Calculated properties

HSE06 on r²SCAN geometries gives an O atom (bonded to 1 In and 2 Ga at 1.85 to 2.09 Å) in non-crystalline In-Ga oxide of metal composition In:Ga = 1:2 (melt-quench model no. 7, without defects) (remark: such values missed their lab check; a learned potential made the glass) a quadrupole coupling C_Q of ¹⁷O of 6.42 MHz.